Formula	Case	Functional	Remark	Change in work function due to adsorption [eV]	top harmonic vibrational frequency of the adsorbed species [cm⁻¹]
TiCl3 on Al-terminated Al3Ti(110) with 10.7 C atoms per nm² preadsorbed	supercell area of 1.4 nm²	rev-vdW-DF2	the surface itself rearranges; a ligand has nearly left the adsorbed molecule; the layer has a lower arrangement that the search missed; may include a further rebuilding of the surface	0.68	361